Simulation summary

Q: What does DFT-r2SCAN give for an O atom (bonded to 3 Ga at 1.89 to 1.94 Å) in amorphous InGaZnO4 (cooled at 270 K/ps) (defect-free, quenched sample 1) (remark: such values missed their lab check; a learned potential made the glass)?
A: The quadrupole coupling C_Q of ¹⁷O is 4.86 MHz and the field-gradient asymmetry η is 0.49.